Computed values

Formula	Space group	Method	Result
YNi₄Si₂	#140	r²SCAN	volumetric mass density 6.81 g/cm3; energy above the convex hull of competing phases 81 meV atom⁻¹; cohesive energy Ec 5.19 eV atom⁻¹; total DOS at the Fermi energy 0.54 per eV per atom
LaRh₂H₄	#88	r²SCAN	volumetric mass density 7.87 g/cm3; cohesive energy Ec 3.87 eV atom⁻¹; total DOS at the Fermi energy 0.489 per eV per atom
Re₃S₂Br₅	#146	GGA-PBE	volumetric mass density 4.92 g/cm3; energy above the convex hull of competing phases -5 meV atom⁻¹; cohesive energy Ec 4.13 eV atom⁻¹
ScBeGe	P63/mmc	GGA-PBE	volumetric mass density 4.47 g/cm3; energy above the convex hull of competing phases -17 meV atom⁻¹; cohesive energy Ec 4.45 eV atom⁻¹; total DOS at the Fermi energy 0.47 per eV per atom